DFT results

Task: estimate the r2SCAN+rVV10 result for a wurtzite-type Al₀.₆₇Sc₀.₃₃N(0001) capacitor with Ti-terminated TiN(111) electrodes at zero bias (8 cation planes thick, ordered alloy with zigzag chains of the rarer cation, rock-salt TiN strained to fit the film, abrupt single-domain model, with Hf in place of all the outermost cations at its top interface, polarized toward the top interface, at the interface that the polarization points away from) (remark: not checked against measurements; the electrode is strained by up to 5.6%).
Answer: Sc(film)–Ti(electrode) contacts per unit interface area 14.5 per nm², smallest interatomic separation between film-side Sc and electrode-side Ti 2.68 angstrom and average contact length d_avg from scandium in the film to titanium in the electrode 3.18 angstrom